- amorphous Si₃N₄ film surface with NH₂ and NH site densities of 4.3 and 4.3 nm⁻², respectively, reaction [C4H10N]H* + Hf(NMe2)4 → [C4H10N]Hf(NMe2)3* + HNMe2 (Hf(NMe2)4 = tetrakis(dimethylamido)hafnium) at a full inhibitor layer of butylamine (bound by BuNH2 → C4H11N*; 1.7 per nm²), surface cell area 1.16 nm², p = 10 Pa: transition-state theory on rev-vdW-DF2//r²SCAN+rVV10 (remark: not checked against measurements; an unconfirmed saddle; its edge-sharing tetrahedra may be unusually reactive; one patch of a glass that a learned potential made; other bonds change too; the slab has a lower form; with estimated vibrations) base-10 logarithm of the per-site net rate in s⁻¹ at 150 °C, assuming no competing reactions -5.0, base-10 logarithm of the per-site net rate in s⁻¹ at 250 °C, assuming no competing reactions -5.4, base-10 logarithm of the per-site net rate in s⁻¹ at 350 °C, assuming no competing reactions -5.7
- amorphous HfO₂ with 6.7 OH/nm², reaction [C4H4N]* + HfCl4 → Cl* + [C4H4N]HfCl3 at a full inhibitor layer of pyrrole (bound by pyrrole + OH* → C4H4N* + H2O; 3.3 per nm²), less one molecule per cell,, surface cell area 1.19 nm², p = 10 Pa: transition-state theory on HSE06-D3(BJ)//r²SCAN+rVV10 (remark: not checked against measurements; from a constrained structure, not a true saddle; in the adsorbed product the ligand only bridges to the surface; one patch of a glass that a learned potential made; the products lie above the transition state; the separated products may be too high; with estimated vibrations) base-10 logarithm of the per-site net rate in s⁻¹ at 150 °C, assuming no competing reactions -9.2, base-10 logarithm of the per-site net rate in s⁻¹ at 250 °C, assuming no competing reactions -3.9, base-10 logarithm of the per-site net rate in s⁻¹ at 350 °C, assuming no competing reactions -0.3
- clean Pt(111), reaction Mo(MeCp)(CO)2(NO) → Mo(MeCp)(CO)2* + NO* (Mo(MeCp)(CO)2(NO) = dicarbonyl(methylcyclopentadienyl)(nitrosyl)molybdenum), surface cell area 1.07 nm², p = 10 Pa: transition-state theory on rev-vdW-DF2//r²SCAN+rVV10 (remark: this method missed its lab check on sticking probabilities; its electronic state is in doubt; the product can fall back, so it assumes a further step that takes 1 s) base-10 logarithm of the per-site net rate in s⁻¹ at 150 °C, assuming no competing reactions 3.8, base-10 logarithm of the per-site net rate in s⁻¹ at 250 °C, assuming no competing reactions 3.1, base-10 logarithm of the per-site net rate in s⁻¹ at 350 °C, assuming no competing reactions 2.5, base-10 logarithm of the per-site net rate in s⁻¹ at 450 °C, assuming no competing reactions 2.1
- amorphous Al₂O₃ with 7.2 OH/nm², reaction C2H3O2* + H* → AcOH at a full inhibitor layer of acetic acid (bound by AcOH + OH* → C2H3O2* + H2O; 5.4 per nm²), 1.11 nm² of surface per supercell: transition-state theory on rev-vdW-DF2//r²SCAN+rVV10 (remark: r2SCAN+rVV10 missed its lab check on layers' densities and losses; an unconfirmed saddle; one patch of a glass that a learned potential made; other bonds change too; the loss may only thin the layer; the slab has a lower form; with estimated vibrations) base-10 logarithm of the per-site net rate in s⁻¹ at 150 °C, assuming no competing reactions -6.4, base-10 logarithm of the per-site net rate in s⁻¹ at 250 °C, assuming no competing reactions -2.6, base-10 logarithm of the per-site net rate in s⁻¹ at 350 °C, assuming no competing reactions 0.0, base-10 logarithm of the per-site net rate in s⁻¹ at 450 °C, assuming no competing reactions 1.9
- clean Ru(0001), reaction HfCp(NMe2)3 → C11H22HfN3* + H* (by C-H scission; HfCp(NMe2)3 = (cyclopentadienyl)tris(dimethylamido)hafnium) at a full inhibitor layer of bis(dimethylamino)dimethylsilane (bound by SiMe2(NMe2)2 → SiC6H17N2* + ½ H2; 1.9 per nm²), surface cell area 1.57 nm², p = 10 Pa: transition-state theory on r²SCAN+rVV10 (remark: not checked against measurements; an unconfirmed saddle; assumes that the H is carried off; the inhibitors move aside, over an unknown barrier; with estimated vibrations) base-10 logarithm of the per-site net rate in s⁻¹ at 150 °C, assuming no competing reactions -9.3, base-10 logarithm of the per-site net rate in s⁻¹ at 250 °C, assuming no competing reactions -8.8, base-10 logarithm of the per-site net rate in s⁻¹ at 350 °C, assuming no competing reactions -8.5
- AlN(0001), with NH2 on three in four of the top Al atoms and NH3 on the rest, reaction N-H* + Hf(OtBu)4 → N-Hf(OtBu)3* + tBuOH (Hf(OtBu)4 = tetrakis(tert-butoxo)hafnium), 1.00 nm² cell, gas at 10 Pa: transition-state theory on rev-vdW-DF2//r²SCAN+rVV10 (remark: this method missed its lab check on sticking probabilities; crowded by its periodic images; the polar slab has an unscreened field) base-10 logarithm of the per-site net rate in s⁻¹ at 150 °C, assuming no competing reactions -11.7, base-10 logarithm of the per-site net rate in s⁻¹ at 250 °C, assuming no competing reactions -10.8, base-10 logarithm of the per-site net rate in s⁻¹ at 350 °C, assuming no competing reactions -10.3, base-10 logarithm of the per-site net rate in s⁻¹ at 450 °C, assuming no competing reactions -9.9
- amorphous SiO₂ with 4.1 OH/nm², reaction [C2H3O2]* + Ti(NMe2)4 → NMe2* + [C2H3O2]Ti(NMe2)3 (Ti(NMe2)4 = tetrakis(dimethylamido)titanium) at a full inhibitor layer of acetic acid (bound by AcOH + OH* → C2H3O2* + H2O; 3.4 per nm²), surface cell area 1.45 nm², p = 10 Pa: transition-state theory on HSE06-D3(BJ)//r²SCAN+rVV10 (remark: not checked against measurements; from a constrained structure, not a true saddle; one patch of a glass that a learned potential made; the separated products may be too high; the slab has a lower form; with estimated vibrations) base-10 logarithm of the per-site net rate in s⁻¹ at 150 °C, assuming no competing reactions -8.8, base-10 logarithm of the per-site net rate in s⁻¹ at 250 °C, assuming no competing reactions -8.4, base-10 logarithm of the per-site net rate in s⁻¹ at 350 °C, assuming no competing reactions -8.1
- Si₀.₅Ge₀.₅(100)-(2×1) slab with one H adsorbed on each atom of the surface dimers, reaction Ge2H6 → GeH2(GeH3)* + H* (opening one of the surface's Si-Ge bonds), surface cell area 1.22 nm², p = 10 Pa: transition-state theory on r²SCAN+rVV10 (remark: this method missed its lab check on sticking probabilities; one random arrangement of the alloy; with estimated vibrations) base-10 logarithm of the per-site net rate in s⁻¹ at 150 °C, assuming no competing reactions -19.3, base-10 logarithm of the per-site net rate in s⁻¹ at 250 °C, assuming no competing reactions -15.5, base-10 logarithm of the per-site net rate in s⁻¹ at 350 °C, assuming no competing reactions -12.8, base-10 logarithm of the per-site net rate in s⁻¹ at 450 °C, assuming no competing reactions -10.8
- OH-terminated wz-CoO(0001), 5.7 bridge-bonded OH per nm², a model for cobalt's native oxide, reaction O-H* + HfCl4 → O-HfCl3* + HCl at a full inhibitor layer of aniline (bound by aniline + OH* → C6H6N* + H2O; 3.6 per nm²), surface cell area 1.40 nm², p = 10 Pa: transition-state theory on optB88-vdW//r²SCAN+rVV10 (remark: not checked against measurements; a higher saddle may lie on the way; from a constrained structure, not a true saddle; the rate leaves out the wait in a deeper state, so may be far too fast; this method nearly closes the oxide's gap; with estimated vibrations) base-10 logarithm of the per-site net rate in s⁻¹ at 150 °C, assuming no competing reactions 0.6, base-10 logarithm of the per-site net rate in s⁻¹ at 250 °C, assuming no competing reactions 3.0, base-10 logarithm of the per-site net rate in s⁻¹ at 350 °C, assuming no competing reactions 4.0
- bare Mo(110), reaction HfCl4 → HfCl3* + Cl* at a full inhibitor layer of butylphosphonic acid (bound by BuPO3H2 → PC4H10O3* + ½ H2; 5.9 per nm²), 1.54 nm² cell, gas at 10 Pa: transition-state theory on r²SCAN+rVV10 (remark: not checked against measurements; a higher saddle may lie on the way; a product has no bond to the surface, and might desorb; an inhibitor lifts off the surface, over an unknown barrier; from a constrained structure, not a true saddle; includes a rearrangement of the surface; the inhibitors move aside, over an unknown barrier; the product can fall back, so it assumes a further step that takes 1 s; the top may be a constrained point on the way into the layer; with estimated vibrations) base-10 logarithm of the per-site net rate in s⁻¹ at 150 °C, assuming no competing reactions -14.1, base-10 logarithm of the per-site net rate in s⁻¹ at 250 °C, assuming no competing reactions -12.4, base-10 logarithm of the per-site net rate in s⁻¹ at 350 °C, assuming no competing reactions -12.5
- Ru(0001) surface covered by disordered RuO₂ with 3.8 OH/nm² (Ru native-oxide model), reaction O-H* + HfCl4 → O-HfCl3* + HCl, surface cell area 1.57 nm², p = 10 Pa: transition-state theory on r²SCAN+rVV10 (remark: this method missed its lab check on sticking probabilities; a structure isn't fully relaxed; includes a change of the surface's moments; one patch of a glass that a learned potential made; with estimated vibrations) base-10 logarithm of the per-site net rate in s⁻¹ at 150 °C, assuming no competing reactions -1.3, base-10 logarithm of the per-site net rate in s⁻¹ at 250 °C, assuming no competing reactions 1.3, base-10 logarithm of the per-site net rate in s⁻¹ at 350 °C, assuming no competing reactions 3.0, base-10 logarithm of the per-site net rate in s⁻¹ at 450 °C, assuming no competing reactions 3.8
- amorphous MoO₃ surface bearing 4.1 OH groups per square nanometer, a model of the native oxide on Mo metal, reaction O-H* + Hf(NMe2)4 → O-Hf(NMe2)3* + HNMe2 (Hf(NMe2)4 = tetrakis(dimethylamido)hafnium) at a full inhibitor layer of aniline (bound by aniline + OH* → C6H6N* + H2O; 2.7 per nm²), surface cell area 1.46 nm², p = 10 Pa: transition-state theory on HSE06-D3(BJ)//r²SCAN+rVV10 (remark: not checked against measurements; a structure isn't fully relaxed; from a constrained structure, not a true saddle; its electronic state is in doubt; one patch of a glass that a learned potential made; with estimated vibrations) base-10 logarithm of the per-site net rate in s⁻¹ at 150 °C, assuming no competing reactions -5.2, base-10 logarithm of the per-site net rate in s⁻¹ at 250 °C, assuming no competing reactions -1.8, base-10 logarithm of the per-site net rate in s⁻¹ at 350 °C, assuming no competing reactions -0.9
- clean W(110), reaction Hf(NMe2)4 → C8H23HfN4* + H* (by C-H scission; Hf(NMe2)4 = tetrakis(dimethylamido)hafnium) at a full inhibitor layer of iodoethane (bound by EtI → C2H4* + I* + ½ H2; 2.7 per nm²), surface cell area 1.48 nm², p = 10 Pa: transition-state theory on r²SCAN+rVV10 (remark: not checked against measurements; assumes that the H is carried off; the inhibitors move aside, over an unknown barrier; with estimated vibrations) base-10 logarithm of the per-site net rate in s⁻¹ at 150 °C, assuming no competing reactions -11.4, base-10 logarithm of the per-site net rate in s⁻¹ at 250 °C, assuming no competing reactions -10.5, base-10 logarithm of the per-site net rate in s⁻¹ at 350 °C, assuming no competing reactions -9.9
- Si(100)-2×1:Cl, with a single Cl on every dimer atom, reaction HfCl4 → HfCl3* + Cl* (opening one of the surface's Si-Si bonds), surface cell area 1.18 nm², p = 10 Pa: transition-state theory on HSE06-D3(BJ)//r²SCAN+rVV10 (remark: r2SCAN+rVV10 missed its lab check on sticking probabilities; a higher saddle may lie on the way; a lower path may exist; the product can fall back, so it assumes a further step that takes 1 s; the saddle covers only part of the step; with estimated vibrations) base-10 logarithm of the per-site net rate in s⁻¹ at 150 °C, assuming no competing reactions -33.2, base-10 logarithm of the per-site net rate in s⁻¹ at 250 °C, assuming no competing reactions -29.2, base-10 logarithm of the per-site net rate in s⁻¹ at 350 °C, assuming no competing reactions -26.5, base-10 logarithm of the per-site net rate in s⁻¹ at 450 °C, assuming no competing reactions -24.5
- TiN(100) (clean surface), reaction [C6H5N]H* + Ru(EtCp)(dmpd) → [C6H5N]Ru(EtCp)* + Hdmpd (Ru(EtCp)(dmpd) = (2,4-dimethylpentadienyl)(ethylcyclopentadienyl)ruthenium) at a full inhibitor layer of aniline (bound by aniline → C6H6N* + ½ H2; 4.5 per nm²), surface cell area 1.78 nm², p = 10 Pa: transition-state theory on r²SCAN+rVV10 (remark: not checked against measurements; from a constrained structure, not a true saddle; its electronic state is in doubt; the final products' energy is unknown; with estimated vibrations) base-10 logarithm of the per-site net rate in s⁻¹ at 150 °C, assuming no competing reactions -80.1, base-10 logarithm of the per-site net rate in s⁻¹ at 250 °C, assuming no competing reactions -65.1, base-10 logarithm of the per-site net rate in s⁻¹ at 350 °C, assuming no competing reactions -54.9
- hydroxylated monoclinic ZrO₂ (-111) surface with a bridging OH density of 4.5 nm⁻², reaction O-H* + HfCp(NMe2)3 → O-Hf(C5H5)(NMe2)2* + HNMe2 (HfCp(NMe2)3 = (cyclopentadienyl)tris(dimethylamido)hafnium), surface cell area 1.33 nm², p = 10 Pa: transition-state theory on r²SCAN+rVV10 (remark: this method missed its lab check on sticking probabilities; a lower, reacted state exists; includes a rearrangement of the surface) base-10 logarithm of the per-site net rate in s⁻¹ at 150 °C, assuming no competing reactions 4.1, base-10 logarithm of the per-site net rate in s⁻¹ at 250 °C, assuming no competing reactions 4.1, base-10 logarithm of the per-site net rate in s⁻¹ at 350 °C, assuming no competing reactions 3.6, base-10 logarithm of the per-site net rate in s⁻¹ at 450 °C, assuming no competing reactions 2.5
- a-Si₂N₂O with NH₂, OH and NH surface densities of 1.7, 3.4 and 3.4 nm⁻², reaction O-H* + MoO2Cl2 → O-MoO2Cl* + HCl at a full inhibitor layer of (dimethylamino)trimethylsilane (bound by SiMe3(NMe2) + H* → SiC3H9* + C2H7N; 2.5 per nm²), surface cell area 1.18 nm², p = 10 Pa: transition-state theory on r²SCAN+rVV10 (remark: not checked against measurements; its edge-sharing tetrahedra may be unusually reactive; one patch of a glass that a learned potential made; the slab has a lower form; with estimated vibrations) base-10 logarithm of the per-site net rate in s⁻¹ at 250 °C, assuming no competing reactions -9.5, base-10 logarithm of the per-site net rate in s⁻¹ at 400 °C, assuming no competing reactions -7.7, base-10 logarithm of the per-site net rate in s⁻¹ at 550 °C, assuming no competing reactions -6.5
- clean Cu(111), reaction SiH3(nBu) → C4H11Si* + H* (by C-H scission; SiH3(nBu) = butylsilane), surface cell area 0.88 nm², p = 10 Pa: transition-state theory on optB88-vdW//r²SCAN+rVV10 (remark: r2SCAN+rVV10 missed its lab check on sticking probabilities; assumes that the H is carried off; with estimated vibrations) base-10 logarithm of the per-site net rate in s⁻¹ at 150 °C, assuming no competing reactions -10.2, base-10 logarithm of the per-site net rate in s⁻¹ at 250 °C, assuming no competing reactions -8.5, base-10 logarithm of the per-site net rate in s⁻¹ at 350 °C, assuming no competing reactions -7.3, base-10 logarithm of the per-site net rate in s⁻¹ at 450 °C, assuming no competing reactions -6.4
- Cu2O(100) with 5.6 bridging OH per nm² (a model of copper's native oxide), reaction HfI4 → HfI3* + I* (with one of the surface's OH pulled off it and onto the Hf in the product's settled form), 1.43 nm² cell, gas at 10 Pa: transition-state theory on HSE06-D3(BJ)//r²SCAN+rVV10 (remark: r2SCAN+rVV10 missed its lab check on sticking probabilities; a lower path may exist; includes a rearrangement of the surface; the saddle covers only part of the step) base-10 logarithm of the per-site net rate in s⁻¹ at 150 °C, assuming no competing reactions 4.0, base-10 logarithm of the per-site net rate in s⁻¹ at 250 °C, assuming no competing reactions 3.9, base-10 logarithm of the per-site net rate in s⁻¹ at 350 °C, assuming no competing reactions 3.9, base-10 logarithm of the per-site net rate in s⁻¹ at 450 °C, assuming no competing reactions 3.9
- amorphous InGaZnO₄ with 6.9 OH/nm², reaction O-H* + SiMe3(NMe2) → O-SiMe3* + HNMe2 (SiMe3(NMe2) = (dimethylamino)trimethylsilane), surface cell area 1.16 nm², p = 10 Pa: transition-state theory on optB88-vdW//r²SCAN+rVV10 (remark: r2SCAN+rVV10 missed its lab check on sticking probabilities; one patch of a glass that a learned potential made; the slab has a lower form) base-10 logarithm of the per-site net rate in s⁻¹ at 150 °C, assuming no competing reactions 1.9, base-10 logarithm of the per-site net rate in s⁻¹ at 250 °C, assuming no competing reactions 1.0, base-10 logarithm of the per-site net rate in s⁻¹ at 350 °C, assuming no competing reactions 0.5, base-10 logarithm of the per-site net rate in s⁻¹ at 450 °C, assuming no competing reactions 0.1
- clean Co(0001), reaction HfCl4 → HfCl3* + Cl* at a full inhibitor layer of ethanol (bound by EtOH → C2H5O* + ½ H2; 5.4 per nm²), surface cell area 1.47 nm², p = 10 Pa: transition-state theory on r²SCAN+rVV10 (remark: not checked against measurements; from a constrained structure, not a true saddle; the inhibitors move aside, over an unknown barrier; the product can fall back, so it assumes a further step that takes 1 s; the top may be a constrained point on the way into the layer; with estimated vibrations) base-10 logarithm of the per-site net rate in s⁻¹ at 150 °C, assuming no competing reactions -2.6, base-10 logarithm of the per-site net rate in s⁻¹ at 250 °C, assuming no competing reactions -4.5, base-10 logarithm of the per-site net rate in s⁻¹ at 350 °C, assuming no competing reactions -5.7
- bare C54-phase TiSi₂(001), reaction HfCp(NMe2)3 → Hf(NMe2)3* + C5H5* (HfCp(NMe2)3 = (cyclopentadienyl)tris(dimethylamido)hafnium), surface cell area 1.57 nm², p = 10 Pa: transition-state theory on rev-vdW-DF2//r²SCAN+rVV10 (remark: this method missed its lab check on sticking probabilities; a higher saddle may lie on the way; other bonds change too; the adsorbed molecule has a nearly broken bond; the product can fall back, so it assumes a further step that takes 1 s; the slab has a lower form; with estimated vibrations) base-10 logarithm of the per-site net rate in s⁻¹ at 150 °C, assuming no competing reactions 0.4, base-10 logarithm of the per-site net rate in s⁻¹ at 250 °C, assuming no competing reactions 0.2, base-10 logarithm of the per-site net rate in s⁻¹ at 350 °C, assuming no competing reactions -1.0, base-10 logarithm of the per-site net rate in s⁻¹ at 450 °C, assuming no competing reactions -3.5
- amorphous Ta₂O₅ with 4.7 OH/nm², reaction O-H* + SiMe3(NMe2) → O-SiMe3* + HNMe2 (SiMe3(NMe2) = (dimethylamino)trimethylsilane), surface cell area 1.27 nm², p = 10 Pa: transition-state theory on rev-vdW-DF2//r²SCAN+rVV10 (remark: this method missed its lab check on sticking probabilities; a lower path may exist; one patch of a glass that a learned potential made; the slab has a lower form; with estimated vibrations) base-10 logarithm of the per-site net rate in s⁻¹ at 150 °C, assuming no competing reactions 4.1, base-10 logarithm of the per-site net rate in s⁻¹ at 250 °C, assuming no competing reactions 3.3, base-10 logarithm of the per-site net rate in s⁻¹ at 350 °C, assuming no competing reactions 2.6, base-10 logarithm of the per-site net rate in s⁻¹ at 450 °C, assuming no competing reactions 2.1